Calculated properties

DD-RSH-CAM predicts that Ca on the Al site (CaAl) in tetragonal ordered In0.5Al0.5P (space group P-4m2, No. 115) has a Ca–P nearest-neighbour bond length for charge 0 of 2.70 Å, a distance of the Ca atom from the lattice site, charge 0 of 0.29 Å, a Ca–P nearest-neighbour bond length for charge -1 of 2.69 Å and a distance of the Ca atom from the lattice site, charge -1 of 0.02 Å.